ordered W0.5Mo0.5O3 (P21/m, monoclinic), P21/m configuration, 33% heteroatomic pairs
functional: rev-vdW-DF2
relative energy taking the P21/m atomic ordering with 0% unlike-species pairs as zero: -0.357 meV/atom

ordered Cd0.5Hg0.5ClBr (P21/m, monoclinic), P21/m configuration, 67% heteroatomic pairs
functional: PBE+D3(BJ)
relative energy taking the P21/m atomic ordering with 0% unlike-species pairs as zero: 0.044 meV/atom